V_O plus 2 N replacing 2 neighboring O, near the a-HfO₂/a-In₂O₃ heterointerface, 0.0 Å into the amorphous HfO2 from interface 1 by DFT-HSE06 (remark: one site in one model; one charge is only metastable; involves a charge at which two N have bonded as N2 or its anion; the defect moves or rebonds away from this site; includes a wider rearrangement of the stack; an unsure charge correction; its depth differs with its charge; this method missed its lab check) -> (+5/+3) charge transition level above the VBM of amorphous In₂O₃ 2.09 eV